First-principles data

Crystal	Case	Method	Remark	Result
gas-phase ligand exchange MoO2(acac)2 + AlH3 → MoH(O)2(acac) + AlH2(acac)	acac: acetylacetonate	PW6B95-D3(BJ)//ωB97X-D3(BJ)	not checked against measurements	molar reaction enthalpy ΔrH at T = 298 K -145.2 kJ/mol
NbCl5 + Al(N(CH3)2)3 → Nb(N(CH3)2)Cl4 + Al(N(CH3)2)2Cl (ligand exchange, gas phase)	-	PW6B95-D3(BJ)//ωB97X-D3(BJ)	not checked against measurements	molar reaction enthalpy ΔrH at T = 298 K -85.1 kJ/mol
gas-phase reaction Ir(C5Me5)(CO)2 + NH3 → Ir(NH2)(CO)2 + C5Me5H	-	r2SCAN-D4//PBE0-D3(BJ)	not checked against measurements	ΔH(298 K) of reaction 149.4 kJ/mol
gas-phase reaction SnI4 + NH3 → SnI3(NH2) + HI	-	r2SCAN-D4//PBE0-D3(BJ)	not checked against measurements	ΔH(298 K) of reaction 99.5 kJ/mol
gas-phase reaction CuO → Cu + O	-	r2SCAN+rVV10//PBE0-D3(BJ)	not checked against measurements	enthalpy change for the reaction at 298 K 322.4 kJ/mol
gas-phase reaction Ba(NEt2)2 → Ba(NHEt)(NEt2) + C2H4	-	ωB97M-V//PBE0-D3(BJ)	not checked against measurements	ΔH(298 K) of reaction 79.8 kJ/mol; ΔG_rxn at 298 K and 1 bar 30 kJ/mol; ΔG_rxn at 500 K and 1 bar -5 kJ/mol; ΔG_rxn at 700 K and 1 bar -40 kJ/mol
gas-phase reaction Cu(hfac)2 → Cu(hfac)(CF3) + CF3C(O)CHCO	hfac: hexafluoroacetylacetonate	rev-vdW-DF2//PBE0-D3(BJ)	not checked against measurements	enthalpy change for the reaction at 298 K 203.7 kJ/mol
gas-phase reaction TeH(NEtMe) → Te + HNEtMe	-	ωB97M(2)//PBE0-D3(BJ)	not checked against measurements; spin-orbit coupling is treated only roughly	ΔH(298 K) of reaction 57.7 kJ/mol
gas-phase addition Nb((CH3)3CN)(N(CH3)2)3 + H2 → NbH((CH3)3CNH)(N(CH3)2)3	-	r2SCAN-D4//ωB97X-D3(BJ)	not checked against measurements	molar reaction enthalpy ΔrH at T = 298 K 30.8 kJ/mol
gas-phase reaction Sc(acac)3 → Sc(acac)2 + acac	acac: acetylacetonate	optB88-vdW//PBE0-D3(BJ)	not checked against measurements	enthalpy change for the reaction at 298 K 415.6 kJ/mol
ligand exchange between NbF5 and SiH3N(CH3)2 to give Nb(N(CH3)2)F4 and SiH3F in the gas phase	-	CCSD(T)//ωB97X-D3(BJ)	not checked against measurements	molar reaction enthalpy ΔrH at T = 298 K -49.0 kJ/mol
gas-phase reaction Ru(C2H5)Cp(CO)2 + cyclo[NHSiH2NHSiH2] → Ru(NHSiH2NHSiH2CH2CH3)Cp(CO)2	second reactant: a molecular model of a silazane ring of two Si; surface modeled: silicon nitride	PBE0-D3(BJ)//ωB97X-D3(BJ)	not checked against measurements; a structure keeps a stray imaginary mode	molar reaction enthalpy ΔrH at T = 298 K -26.7 kJ/mol
gas-phase reaction BH3 → BH + H2	-	ωB97M-V//PBE0-D3(BJ)	not checked against measurements	ΔH(298 K) of reaction 353.9 kJ/mol; ΔG_rxn at 298 K and 1 bar 320 kJ/mol; ΔG_rxn at 500 K and 1 bar 296 kJ/mol; ΔG_rxn at 700 K and 1 bar 271 kJ/mol
gas-phase reaction Ta(NtBu)(NMe2)3 + SiH4 → Ta(NtBu)H(NMe2)2 + SiH3(NMe2)	-	ωB97M(2)//PBE0-D3(BJ)	not checked against measurements	ΔH(298 K) of reaction 50.5 kJ/mol
gas-phase reaction CH3CH(CH3)NCHCHNH → CH3CHCH2 + NHCHCHNH	-	rev-vdW-DF2//PBE0-D3(BJ)	not checked against measurements	enthalpy change for the reaction at 298 K 95.3 kJ/mol
gas-phase reaction Pb(NEtMe)2 → PbH(NEtMe) + MeN=CHMe	-	CCSD(T)//PBE0-D3(BJ)	not checked against measurements	ΔH(298 K) of reaction 88.5 kJ/mol
metathesis reaction Sn(CH3)4 + AlH3 → SnH(CH3)3 + AlH2(CH3) in the gas phase	-	CCSD(T)//ωB97X-D3(BJ)	not checked against measurements	molar reaction enthalpy ΔrH at T = 298 K -13.5 kJ/mol
ligand exchange between HfF4 and SiH3N(CH3)2 to give Hf(N(CH3)2)F3 and SiH3F in the gas phase	-	CCSD(T)//ωB97X-D3(BJ)	not checked against measurements	molar reaction enthalpy ΔrH at T = 298 K 18.2 kJ/mol
gas-phase reaction CoCl2 → CoCl + Cl	-	r2SCAN+rVV10//PBE0-D3(BJ)	-	enthalpy change for the reaction at 298 K 426.4 kJ/mol
gas-phase reaction Al(CH3)3 + Si(NH2)(OSiH3)3 → Al(NHSi(OSiH3)3)(CH3)2 + CH4	second reactant: a molecular model of an amino group on oxide; surface modeled: silicon oxynitride	PBE0-D3(BJ)//ωB97X-D3(BJ)	not checked against measurements; the new group bends back onto the metal, which a surface may not allow	molar reaction enthalpy ΔrH at T = 298 K -119.1 kJ/mol
gas-phase reaction SiI3N(C(CH3)(NCH3))(CH3) → SiIN(C(CH3)(NCH3))(CH3) + I2	-	ωB97M-V//PBE0-D3(BJ)	not checked against measurements	enthalpy change for the reaction at 298 K 238.9 kJ/mol
the gas-phase reaction Nb(CH3)3Cl2 → Nb(CH3)3Cl + Cl	-	rev-vdW-DF2//PBE0-D3(BJ)	not checked against measurements	enthalpy change for the reaction at 298 K 395.8 kJ/mol
vapor-phase conversion of Si(CH3)3(N(CH3)2) to Si(CH2CH3)(CH3)2(N(CH3)2) through ligand exchange with Zn(C2H5)2 (coproduct Zn(C2H5)(CH3))	-	CCSD(T)//ωB97X-D3(BJ)	not checked against measurements	molar reaction enthalpy ΔrH at T = 298 K -9.3 kJ/mol
gas-phase reaction InH2(nPr) → InH + C3H8	-	CCSD(T)//PBE0-D3(BJ)	not checked against measurements	ΔH(298 K) of reaction -34.9 kJ/mol
gas-phase reaction Y(OtBu)3 + H2O → Y(OH)(OtBu)2 + tBuOH	-	ωB97M(2)//PBE0-D3(BJ)	not checked against measurements	ΔH(298 K) of reaction 9.1 kJ/mol
the gas-phase reaction Co(MeCp)2 + NH3 → Co(MeCp)(NH2) + MeCpH	-	ωB97M-V//PBE0-D3(BJ)	not checked against measurements; unsure, as CCSD(T) disagrees; a ground state's spin is unsure	ΔH(298 K) of reaction 122.8 kJ/mol; ΔG_rxn at 298 K and 1 bar 102 kJ/mol; ΔG_rxn at 500 K and 1 bar 88 kJ/mol; ΔG_rxn at 700 K and 1 bar 74 kJ/mol
the gas-phase protolysis WCl6 + HCOOH → W(HCOO)Cl5 + HCl	-	CCSD(T)//ωB97X-D3(BJ)	the same calculation in ωB97M-V missed its lab check on transition metals' reaction enthalpies	molar reaction enthalpy ΔrH at T = 298 K 3.7 kJ/mol
gas-phase reaction Rh(hfac)(C2H4)2 + NH3 → Rh(NH2)(C2H4)2 + Hhfac	hfac: hexafluoroacetylacetonato	CCSD(T)//PBE0-D3(BJ)	not checked against measurements	ΔH(298 K) of reaction 193.6 kJ/mol
gas-phase protolysis MoH2Cp2 + HCOOH → MoH2(HCOO)Cp + CpH	-	PW6B95-D3(BJ)//ωB97X-D3(BJ)	the same calculation in ωB97M-V missed its lab check on transition metals' reaction enthalpies; a ground state's spin is unsure	molar reaction enthalpy ΔrH at T = 298 K 163.0 kJ/mol
the gas-phase abstraction TiF4 + SiH3 → TiF3 + SiH3F	-	CCSD(T)//ωB97X-D3(BJ)	the same calculation in ωB97M-V missed its lab check on transition metals' reaction enthalpies	molar reaction enthalpy ΔrH at T = 298 K -82.9 kJ/mol
the gas-phase abstraction SiH2Cl2 + CF3 → SiHCl2 + CHF3	-	ωB97M-V//ωB97X-D3(BJ)	-	molar reaction enthalpy ΔrH at T = 298 K -59.2 kJ/mol; ΔG_rxn (100 °C, 1 bar) -61.0 kJ/mol; ΔG_rxn (200 °C, 1 bar) -61.3 kJ/mol; ΔG_rxn (300 °C, 1 bar) -61.6 kJ/mol; ΔG_rxn (400 °C, 1 bar) -61.7 kJ/mol
the gas-phase oxidative addition Ru(C2H5)Cp(CO) + HI → RuH(C2H5)CpI(CO)	-	PBE0-D3(BJ)//ωB97X-D3(BJ)	the same calculation in ωB97M-V missed its lab check on transition metals' reaction enthalpies; a species has a lower, rearranged form	molar reaction enthalpy ΔrH at T = 298 K -86.1 kJ/mol